Ca5Al6O14 in Cmc21
functional: r2SCAN meta-GGA
bulk modulus B$_{0}$: 112 GPa

vanadium antimonate in I4$_{1}$/amd
functional: r2SCAN+rVV10
net magnetic moment μ: 0.00 μ_B/atom